First-principles data

## (CH3)3CNH adsorbed on Mo(111)
rev-vdW-DF2 results
shortest bond from adsorbate N to surface Mo: 2.19 Å
longest C-C bond length within the adsorbate: 1.54 Å
C-N bond length within the adsorbate: 1.49 Å